First-principles data

| compound | symmetry | functional | enthalpy of formation [eV per atom] |
|---|---|---|---|
| BaLa$_3$Au$_4$ | Pm, No. 6 | r2SCAN | -0.84 |
| Hf$_2$FeIr | P4/mmm, No. 123 | r2SCAN | -0.61 |
| vanadium tetraphosphide (VP$_4$) | C2/c, No. 15 | r2SCAN | -0.42 |
| Ti$_3$AuC | P2$_1$/m, No. 11 | r2SCAN | -0.65 |